{"formula": "TaSiP", "sg": "P4/nmm", "xc": "DFT (PBEsol)", "lowest q = 0 optical phonon frequency ν_opt (minus sign if imaginary) [1/cm]": 96.38, "phonon-limited basal-plane resistivity at room temperature [uOhm cm]": 37.87, "phonon-limited resistivity along the c axis at room temperature [uOhm cm]": 40.97, "electron-phonon interaction constant lambda": 0.253, "electron MFP at room temperature [nm]": 8.627}
{"formula": "MgGeP2O8", "sg": "C2/m", "case": "+1% uniaxial strain along [001]", "xc": "DFT (PBEsol)", "strain energy per atom [meV/atom]": 0.349, "applied uniaxial stress (σ > 0 for tension) [GPa]": 1.056}
{"formula": "ordered PtAl0.75Ga0.25", "sg": "No. 229", "xc": "vdW-DF3-opt2", "remark": "doubtful: the cell and its end members may not have kept one structure", "excess enthalpy over a mechanical mixture of Pm-3m PtAl and Pm-3m PtGa [meV/atom]": 11.86}
{"formula": "Hf2LaNaO6", "sg": "No. 146", "xc": "WC", "mean atomic volume [Å³/atom]": 13}
{"formula": "AlCdSbSe", "sg": "No. 160", "case": "at the lattice parameters of CdAlSbS", "xc": "r2SCAN meta-GGA", "remark": "doubtful", "average high-frequency dielectric constant": 8.004, "static refractive index n(0) averaged over directions": 2.829}
{"formula": "In2AgCuS2Se2", "sg": "No. 1", "xc": "DFT (PBEsol)", "B0 [GPa]": 63}
{"formula": "C15 ZrCr2", "sg": "Fd-3m", "xc": "DFT (PBEsol)", "remark": "without LO-TO splitting", "maximum zone-center phonon frequency (no LO-TO splitting) [1/cm]": 348}
{"formula": "LaPt4Al3", "sg": "R-3m", "case": "+2.25% biaxial strain in the (11-20) plane, other dimensions held", "xc": "DFT (PBEsol)", "calculated Eg [eV]": 0.0}